According to RPBE//r2SCAN+rVV10, the etch reaction 1/2 La2O3(s) + 3 HCl(g) + PMe3(g) → LaCl3(PMe3)(g) + 1.5 H2O(g) of solid La₂O₃ [P-3m1] (remark: only r2SCAN+rVV10 has a lab check's verdict) has an overall reaction energy, normalised to the number of atoms removed of -1.42 eV.
According to RPBE//r2SCAN+rVV10, the removal of one surface atom as MoBr5(g) on bare Mo(100) following bromine adsorption, 15.2 × 10¹⁴ cm⁻² Br added (surface unit cell of 0.79 nm²) (remark: not checked against measurements; a rebuilt layer, which a real surface needn't reach; an upper bound; its electronic state is in doubt; r2SCAN+rVV10's magnetism here may be an artefact) has an energy cost of removal at the easiest site found, with any ligands abstracted from the surface of -0.44 eV.
According to r2SCAN with HSE06 band edges, Re on In's site in InAl3P4 [P-43m] (an ordered alloy, in the growth that favours it most, with chemical potentials relative to the elements of -0.13 eV for Re and -0.1 eV for In) (remark: not checked against measurements) has a formation energy at the VBM for charge state +3 of 1.98 eV, a formation energy at the VBM for charge state +2 of 1.34 eV, a formation energy at the VBM for charge state +1 of 1.76 eV, a formation energy at the VBM for charge state 0 of 2.72 eV, a formation energy at the VBM for charge state -1 of 4.92 eV and a formation energy at the VBM for charge state -2 of 7.71 eV.
According to PBEsol on r2SCAN geometries, substitutional Sc on the W site in W₂N [I4₁/amd] (remark: not checked against measurements; the host's order may not be its lowest) has a solution energy of Sc relative to bulk Sc and bulk W of -2.64 eV.